According to TM, GaHfIrMg (F-43m) has a volume of 15.9 Å³/atom.

At the r²SCAN level, Al2InP2Sb (P3m1) (remark: without LO-TO splitting) shows a highest zone-center phonon of 414 cm-1.